r2SCAN run on LiTlZrF6 (space group P-31c, trigonal) finished: electrons per atom (filled shells, F 2p) = 5.6, band centre from the valence band top (filled shells, F 2p) = -2.71 eV